DFT results

| Compound | Space group | Case | Theory | WF [eV] |
|---|---|---|---|---|
| MnP-type PdGe | Pnma | (001) surface, 9.3 Å film | DFT-PBEsol | 4.6 |
| Ni2B | I4/mcm | (100) surface, 7.4 Å film | DFT (LDA) | 4.5 |
| hexagonal NaMo₃Se₃ | P6₃/m, no. 176 | (0001) facet, 6.7 Å film | DFT-PBEsol | 4.2 |
| tetragonal WNi | P4/mmm, no. 123 | (110) facet, 3.7 Å film | DFT (LDA) | 4.7 |